Calculated properties

Within DD-PBE0 on HSE06 geometries, Pb on Zn's site in wurtzite ZnO in P63mc (charge +1, spin 1/2, about C3v symmetry, nucleus: Zn with 4 O at 1.95 to 2.01 Å, 3.31 Å from the atom with the most spin, mean of 3 alike) is found to have a ⁶⁷Zn electric quadrupole coupling e²qQ/h of 12.6 MHz and a net spin within the atom's Voronoi cell of 0.001 electrons.